DFT results

HSE06 ΔSCF on r2SCAN+rVV10 geometries run on low-cristobalite SiO₂ (101) facet terminated by single silanols at 4.9/nm², O atom (in C6H20HfN3O3Sn; bonded to Hf and Sn; accepting an H bond from O) of the adsorbed product of the step Sn-O-H* + Hf(NMe2)4 → Sn-O-Hf(NMe2)3* + HNMe2 (earlier: SnCl4 binds at O-H and loses Cl as HCl, then H2O replaces the grafted group's Cl with OH, releasing HCl (three times)), coverage 0.61 per nm² (remark: not checked against measurements; the product may have lower forms) finished: shift in O 1s core ionisation energy relative to oxygen attached to 2 H in H₂O gas = -4.02 eV
LAK + defect scattering theory run on tetragonal molybdenum disilicide (space group I4/mmm), Si vacancy (remark: not checked against measurements; only the initial slope, as a whole at.% may add far less; may not be converged with the cell's size) finished: average residual resistivity per at.% over crystal directions, dilute limit = 322 μΩ cm per at.%
DLPNO-CCSD(T)/CBS//B3LYP-D4 plus ωB97M-V/SMD solvation run on OH⁻-mediated Si–N bond breaking in the Si(NHSiH₃)₂(OH)-NHSiH₃ cluster model of silicon nitride in water, 3 further explicit waters, etchant at 1 mol/L, associative path (remark: this method missed its lab check; in ωB97M-V/SMD it lies below a neighboring minimum, so is no barrier from that side) finished: ΔG(TS3, Si–N cleavage) vs. separated reactants at 25 °C = 50.7 kJ mol⁻¹
transition-state theory on r2SCAN+rVV10 run on amorphous HfO2 with 6.7 OH per nm², reaction HfCp2Cl2 → HfC10H10Cl* + Cl* (HfCp2Cl2 = dichlorobis(cyclopentadienyl)hafnium), 1.19 nm² cell, gas at 10 Pa (remark: this method missed its lab check on sticking probabilities; one patch of a glass that a learned potential made; the saddle covers only part of the step; with estimated vibrations) finished: lg(A/s⁻¹) for the forward reaction of the adsorbed reactant, T = 250 °C = 11.7, log k (base 10, k in s⁻¹) for the surface reaction from the adsorbed state at 250 °C = 1.0
RPBE//rev-vdW-DF2 run on Al(N(CH3)2) adsorbed on Al/Ni-terminated NiAl(110) precovered with 7.5 Cl per nm², 0.94 nm² cell (remark: the same calculation in rev-vdW-DF2 missed its lab check on clean surfaces) finished: energy of formation from Al(s), CH₄(g), NH₃(g) and H₂(g) = 1.12 eV, adsorption energy relative to that on the clean surface (positive = destabilized) = -0.29 eV
PBE0-D3(BJ)//ωB97X-D3(BJ) run on gas-phase dissociative electron attachment e⁻ + Te(OH)(OEt) → Te(OH)⁻ + OEt (remark: not checked against measurements; a structure keeps a stray imaginary mode) finished: Eth (thermochemical, 0 K) = 0.45 eV
r2SCAN on r2SCAN+rVV10 geometries run on bare (111)-oriented aluminum surface, O atom (in C5MoO5; bonded to C; one of 5 alike) of the adsorbed product of the step Mo(CO)6 → Mo(CO)5* + CO*, coverage 0.91 per nm² (remark: the product may have lower forms) finished: ground-state Bader charge of O = -1.16 e, final-state partial charge on O from Bader analysis, including the charge of the core hole = -0.74 e, extra electrons in the adsorbate's Bader volumes with the core hole relative to the ground state (overestimate of charge transfer) = 0.88, highest minus lowest initial-state O 1s core-level shift (CLS) among like atoms = 0.13 eV
r2SCAN ΔSCF on r2SCAN+rVV10 geometries run on Si(100)-(2×1), with one H on each dimer atom, O atom (in C8H11O2Si; bonded to C and Si; one of 2 alike) of the adsorbed product of the step Si-H* + SiPh(OMe)3 → Si-SiPh(OMe)2* + MeOH, coverage 0.85 per nm² (remark: not checked against measurements; the product may have lower forms) finished: core-level O 1s binding-energy shift (relative to O bonded to C and Si in gaseous SiPh(OMe)3) = -1.05 eV, initial-state part of the O 1s shift (relative to O bonded to C and Si in gaseous SiPh(OMe)3) = 0.56 eV, final-state (screening) part of the O 1s shift (relative to O bonded to C and Si in gaseous SiPh(OMe)3) = -1.61 eV
HSE06 (partly with r2SCAN force constants) + T-matrix and Boltzmann transport run on rhombohedral indium gallium zinc oxide (space group R3m), Si substituting for Zn, ordered model, charge +2, no free-carrier scattering, 1e20 defects/cm³ (remark: the same calculation in r2SCAN missed its lab check on dopants that give free carriers; the real, disordered material conducts heat much less well) finished: mean rate of pure mass-difference scattering of phonons by defects at 0.5 THz = 0.0015 ns⁻¹, mean rate of pure mass-difference scattering of phonons by defects at 1 THz = 0.025 ns⁻¹, mean rate of pure mass-difference scattering of phonons by defects at 1.5 THz = 0.13 ns⁻¹, mean rate of pure mass-difference scattering of phonons by defects at 2 THz = 0.44 ns⁻¹, mean rate of pure mass-difference scattering of phonons by defects at 3 THz = 5.1 ns⁻¹, mean rate of pure mass-difference scattering of phonons by defects at 4 THz = 17 ns⁻¹
ωB97M-V//ωB97X-D3(BJ) run on gas-phase dissociative electron attachment e⁻ + As(vinyl) → As⁻ + C2H3 (remark: not checked against measurements) finished: Eth (thermochemical, 0 K) = 2.08 eV
r2SCAN+rVV10 run on W (110), bare, reaction Ta(NtBu)(NMe2)3 → Ta(NMe2)3* + NtBu* (Ta(NtBu)(NMe2)3 = (tert-butylimido)tris(dimethylamido)tantalum), 1.13 nm² cell (remark: crowded by its periodic images) finished: net Bader charge of the reacting Ta atom at the TS = 1.60 e, net Bader charge of the reacting N atom at the TS = -1.30 e
r2SCAN+rVV10 run on wurtzite-type AlN with calcium substituted on 16.7% and hafnium on 16.7% of the cation sites, (0001) film at -3% biaxial strain, one quasi-random Al32Ca8Hf8N48 cell (remark: not checked against measurements) finished: vL along c at constant D = 7.87 km s⁻¹